First-principles data

MoO2Cl2 on the bare NiAl(110) surface (molecular adsorbate, areal density 1.08 nm⁻²) was studied in rev-vdW-DF2, where its shortest adsorbate–surface Mo–Ni distance equals 2.26 Å.